DFT results

Within HSE, As_{Si} in 3C-silicon carbide is found to have a nearest-neighbour As–C distance, charge state +1 of 1.92 angstrom and a magnitude of the As displacement from its lattice site for defect charge +1 of 0.00 angstrom.